First-principles data

| crystal | space group | expt. | functional | lattice contribution to the thermal conductivity along a at 300 K (Boltzmann transport, r2SCAN functional) [W/m-K] | b-axis lattice thermal conductivity at 300 K from the Boltzmann transport equation with r2SCAN [W/m-K] | κ<sub>L</sub> along c at 300 K (r2SCAN-BTE) [W/m-K] | MFP below which phonons contribute 50% of κ<sub>lat</sub> at 300 K (r²SCAN, BTE) [nm] | direction-averaged phonon thermal conductivity of the isotopically pure crystal at 300 K from the Boltzmann transport equation with r2SCAN [W/m-K] | fractional four-phonon contribution to the inverse lifetime of heat-carrying phonons at 300 K from Boltzmann transport theory at the r2SCAN level [%] |
|---|---|---|---|---|---|---|---|---|---|
| Zn<sub>2</sub>OSe | I-42d, #122 | - | DFT (r2SCAN) | 10.84 | 10.84 | 12.28 | 93.9 | 11.82 | 9.7 |
| Ga2Te3 | Cc | Ga2Te3 (α, F-43m): thermal conductivity 0.47 W/(m K) (300 K) | r2SCAN+rVV10 | 3.53 | 2.60 | 3.71 | 67.1 | 3.30 | 11.3 |
| BePt<sub>4</sub>S<sub>5</sub> | P4<sub>2</sub>/m, #84 | - | DFT (r2SCAN) | 22.26 | 22.26 | 16.16 | 235.3 | 20.40 | 6.0 |
| CuAu<sub>2</sub>TaTe<sub>4</sub> | P3<sub>1</sub>, #144 | - | DFT (r2SCAN) | 1.56 | 1.56 | 1.57 | 122.8 | 1.56 | 11.7 |
| CaPb<sub>4</sub>Se<sub>5</sub> | P4/nmm, #129 | - | r2SCAN+rVV10 | 1.71 | 1.71 | 0.95 | 5.0 | 1.46 | 11.9 |
| GaP<sub>3</sub>N<sub>6</sub> | I-42d, #122 | - | DFT (r2SCAN) | 38.81 | 38.81 | 34.72 | 215.7 | 38.23 | 2.4 |
| antifluorite K<sub>2</sub>O | Fm-3m, #225 | - | DFT (r2SCAN) | 3.89 | 3.89 | 3.89 | 10.2 | 3.91 | 16.0 |
| ordered Cs<sub>1.5</sub>Rb<sub>0.5</sub>PbGe | C2, #5 | - | r2SCAN+rVV10 | 0.19 | 0.19 | 0.21 | 12.8 | 0.20 | 16.4 |